binary-encounter-Bethe (BEB) theory on G0W0 levels//ωB97X-D3(BJ) predicts that gaseous AgCl(C2H4) (name: chloro(ethylene)silver) (remark: not checked against measurements) has an electron-impact ionization rate coefficient (Maxwellian electrons, kT = 2 eV) of 5.1e-16 m³/s, an electron-impact ionization rate coefficient (Maxwellian electrons, kT = 3 eV) of 3.8e-15 m³/s, an electron-impact ionization rate coefficient (Maxwellian electrons, kT = 5 eV) of 2.3e-14 m³/s and an electron-impact ionization rate coefficient (Maxwellian electrons, kT = 10 eV) of 1.1e-13 m³/s.